First-principles data

## Li2Cu2In8AsP3S8 in Pm
PET-OMat-S (machine-learned potential) results
energy of mixing from LiCuIn4As2S4 and LiCuIn4P2S4 in the Pmn21 structure: 1.341 meV/atom

## Ge2Si in Cm
r²SCAN results
lattice constant a: 20.43 Å
lattice constant b: 3.939 Å
lattice constant c: 6.499 Å

## SrPtCuAs2 in P4/nmm, neutral Cu interstitial, 30-atom cell
r²SCAN results
density of states within about 0.4 eV of the Fermi level: 0.250 states/eV per atom

## (11-20) Ti4CrAlC2 surface in P-6m2, 7.5 Å film
r²SCAN results
remark: doubtful
density of states within about 0.2 eV of the Fermi level: 0.531 states/eV per atom
spin polarisation near the Fermi level: 11.34 %

## Cu2ZnGeTe4 in I-42m
r²SCAN results
calculated gap between filled and empty levels: 0.000 eV

## In4Ga2AsSb5 in P3m1, Sn-for-In substitution (site 2 of 4), 1 in 12
HSE results
remark: doubtful: it includes the strain energy of another functional's geometry
substitution energy: 0.91 eV

## (10-11) Y4Ir2Pd surface in R-3m, 4.1 Å film
r²SCAN results
surface energy: 1.23 J/m²

## (100) CaCo4As2 surface in P42/mnm, 14.4 Å film
HISS results
remark: doubtful: it includes the strain energy of another functional's geometry
surface energy: 0.72 J/m²

## ordered ZrIn0.5Al0.5 in I-4m2, Cd-for-In substitution, 11.1% Cd
HSE results
density of states within about 0.4 eV of the Fermi level: 0.447 states/eV per atom

## (110) KBaSb surface in F-43m, 14.4 Å film
MGGAC results
ionization potential: 3.25 eV

## CdZn3Se2Te2 in P3m1
SevenNet-0 (machine-learned potential) results
elastic constant C44: 13.97 GPa
Poisson's ratio (Hill average): 0.346
longitudinal speed of sound in a polycrystal: 3.476 km/s
transverse speed of sound in a polycrystal: 1.687 km/s
elastic Debye temperature: 185.6 K

## Ni3InAl2 in P4/mmm, (101) surface, 11.1 Å film
r2SCAN+rVV10 results
work function: 4.30 eV

## (100) ordered AlP0.4As0.6 surface in C2, 17.7 Å film
DFT-LDA results
electron affinity: 4.56 eV

## LiBC (lithium borocarbide) in P63/mmc, Zn-for-B substitution, 1 in 18
DFT-LDA results
calculated gap between filled and empty levels: 0.000 eV

## Rh2PtSn in P4/mmm, neutral Pt-on-Rh antisite, 32-atom cell, from the pure elements
r²SCAN results
defect formation energy: -0.18 eV

## Na2YScSe4 in P2/m, neutral vacancy on the Y sublattice, 32-atom cell
SCAN+rVV10 results
calculated widest gap near the Fermi level: 1.712 eV
calculated gap between filled and empty levels: 0.000 eV

## (001) InAl8 surface in I4/mmm, 8.0 Å film
r²SCAN results
surface energy: 0.90 J/m²

## Sn3Ge2SiN8 in R3m, neutral vacancy on the N sublattice (site 3 of 4), 56-atom cell
GGA-PBEsol results
remark: doubtful: the moment doesn't fit the electron count, so bands are partly filled on this k-mesh
net spin moment of the cell: 0.731 μB
largest spin moment on one atom: 0.084 μB

## (110) RuIr8 surface in I4/mmm, 11.5 Å film
HSE results
work function: 5.67 eV

## (010) ordered Mg0.5Hg0.5Se surface in Cm, 8.6 Å film
HSE results
surface energy: 0.30 J/m²

## LaIBr in P21/m
rVV10 results
bulk modulus: 20 GPa

## L12 MnNi3 in Pm-3m, Ru-for-Ni substitution, 1 in 24
r²SCAN results
remark: doubtful
lattice constant a: 3.558 Å
mean distance from the doped site to its 12 nearest neighbours: 2.541 Å
change in volume per atom: 0.822 %

## cubic scandium oxide
r2SCAN+rVV10 results
calculated widest gap near the Fermi level: 4.433 eV
calculated gap between filled and empty levels: 4.433 eV
measured: band gap 6.0 eV (cubic)

## Pb2O3 in P21/c, (001) surface, 10.8 Å film
r²SCAN results
mean distance to the nearest neighbour: 2.141 Å
distance between the film's outermost nuclei: 9.689 Å
shortest distance between two atoms: 2.046 Å